PBEsol gives neutral V_Si (site 2 of 2) in Al₃Ti₃Si₂C₄ [P3m1] (48-site supercell) an electronic DOS in a window of about ±0.4 eV centered on the Fermi energy of 0.267 states/eV per atom.

r2SCAN+SOC gives neutral Vac_W in WVN₂ [Imm2] (32-site supercell) an electronic DOS in a window of about ±0.4 eV centered on the Fermi energy of 0.282 states/eV per atom.